Simulation summary

BiIn<sub>4</sub>AuNi<sub>6</sub> (P-6m2, no. 187), Pb-for-In substitution (PbIn) (site 2 of 3), 1 in 12
functional: BEEF-vdW
substitution energy: 0.42 eV